trigonal NiFe₂ (P-3m1), (11-20) biaxial strain, ε = -3% by PET-OMat-S (machine-learned potential) -> strain-induced change in total energy 22.45 meV per atom, direction-averaged in-plane stress σ_ip (positive for tension) -11.14 GPa
vacancy-ordered double perovskite Rb₂SeBr₆ (Fm-3m), uniaxially strained by +1.2% along [111] by SevenNet-l3i5 (machine-learned potential) -> strain-induced change in total energy 0.208 meV per atom, tension-positive uniaxial stress 0.155 GPa
Ni5CuGa4 (P4/mmm), -1.6% biaxial strain in the (001) plane by PBEsol (remark: doubtful) -> strain-induced change in total energy 1.073 meV per atom
B2 IrAl (Pm-3m), +1.5% biaxial strain in the (111) plane by PET-OMat-S (machine-learned potential) -> strain-induced change in total energy 8.120 meV per atom, direction-averaged in-plane stress σ_ip (positive for tension) 6.184 GPa
Sr3Sb2P (P-62m), +3.6% shear strain between [1-100] and [11-20] by r²SCAN -> strain-induced change in total energy 2.719 meV per atom, shear component of the stress tensor 0.701 GPa
monoclinic Cu₃Pt₂Co₂ (C2/m), under biaxial strain of +1.5% in the (001) plane, other dimensions fixed by MACE-MPA-0 (machine-learned potential) -> strain-induced change in total energy 7.042 meV per atom, direction-averaged in-plane stress σ_ip (positive for tension) 5.522 GPa
MoO3 (Cmcm), -0.8% biaxial strain in the (100) plane by LDA -> strain-induced change in total energy 1.155 meV per atom, direction-averaged in-plane stress σ_ip (positive for tension) -1.946 GPa
monoclinic Sn₄Cu₃Au (C2/m), under biaxial strain of -2.4% in the (100) plane, other dimensions fixed by PET-MAD-S 1.6 (machine-learned potential) -> strain-induced change in total energy 14.39 meV per atom, direction-averaged in-plane stress σ_ip (positive for tension) -5.085 GPa
C49 ZrSi₂, uniaxially strained by +2.25% along [100], zero transverse strain by MACE-MPA-0 (machine-learned potential) -> strain-induced change in total energy 7.322 meV per atom, tension-positive uniaxial stress 6.126 GPa
rhombohedral Ag₆AsPO₈ (R3), (10-10) biaxial strain, ε = -4.5% by CHGNet 0.3.0 (machine-learned potential) -> strain-induced change in total energy 1.805 meV per atom, direction-averaged in-plane stress σ_ip (positive for tension) -0.590 GPa
BaSrPbF6 (Imm2), -1% uniaxial strain along [100] by r²SCAN -> strain-induced change in total energy 0.514 meV per atom, tension-positive uniaxial stress -0.726 GPa
Mn2Co3Al (Cmmm), -1% uniaxial strain along [001] by PET-OMat-S (machine-learned potential) -> strain-induced change in total energy 0.578 meV per atom, tension-positive uniaxial stress -1.637 GPa
monoclinic HfBa₂Se₄ (P2₁/m), shear strain of +2.25% between the [100] and [010] directions by MACE-MPA-0 (machine-learned potential) -> strain-induced change in total energy -0.276 meV per atom, shear component of the stress tensor -0.082 GPa
monoclinic PtHf₃S₂Se₆ (P2/m), uniaxially strained by +0.5% along [010] by r²SCAN+D3(BJ) -> strain-induced change in total energy 0.229 meV per atom, tension-positive uniaxial stress 0.684 GPa
tetragonal Ga₅InAg (P4/mmm), (110) biaxial strain, ε = -1.2% by PET-OMat-S (machine-learned potential) (remark: doubtful: it relaxed to a cell whose proportions differ from the given one's by over 8%) -> strain-induced change in total energy 0.869 meV per atom, direction-averaged in-plane stress σ_ip (positive for tension) -0.511 GPa
tetragonal SnNi₆Cr (P4/mmm), uniaxially strained by +2% along [001], zero transverse strain by PET-OMat-S (machine-learned potential) -> strain-induced change in total energy 3.548 meV per atom, tension-positive uniaxial stress 4.680 GPa
tetragonal ZrGeO₄ (P4/nbm), under biaxial strain of +2% in the (001) plane, other dimensions fixed by PET-OMAD-S (machine-learned potential) -> strain-induced change in total energy 12.53 meV per atom, direction-averaged in-plane stress σ_ip (positive for tension) 9.376 GPa
monoclinic NiFe₃ (P2/m), uniaxially strained by +2% along [100], zero transverse strain by MEAM (force field) -> strain-induced change in total energy 4.552 meV per atom, tension-positive uniaxial stress 6.061 GPa
tetragonal Zn₆Zr₃HfSc₂ (I4mm), under biaxial strain of +2% in the (001) plane, other dimensions fixed by PET-OMat-S (machine-learned potential) -> strain-induced change in total energy 8.652 meV per atom, direction-averaged in-plane stress σ_ip (positive for tension) 3.581 GPa
Ga2AlB2N5 (Imm2), +1.8% shear strain between [010] and [001] by MACE-MPA-0+D3(BJ) (machine-learned potential) -> strain-induced change in total energy 1.650 meV per atom, shear component of the stress tensor 3.379 GPa
Fe6GaGe (P-6m2), -1% biaxial strain in the (0001) plane by PET-OMat-S (machine-learned potential) -> strain-induced change in total energy 2.501 meV per atom, direction-averaged in-plane stress σ_ip (positive for tension) -3.490 GPa
rhombohedral CuAuBr₆ (R-3), under biaxial strain of -3% in the (0001) plane, other dimensions fixed by GAM -> strain-induced change in total energy 7.560 meV per atom, direction-averaged in-plane stress σ_ip (positive for tension) -1.156 GPa
infinite-layer CuSrO₂ (P4/mmm), uniaxially strained by -1.5% along [001] by CHGNet 0.3.0 (machine-learned potential) -> strain-induced change in total energy 1.085 meV per atom, tension-positive uniaxial stress -1.625 GPa
monoclinic Ni₃CoTi₄Si₄ (Pm), uniaxially strained by -1.5% along [010] by PET-OMat-S (machine-learned potential) -> strain-induced change in total energy 1.283 meV per atom, tension-positive uniaxial stress -2.131 GPa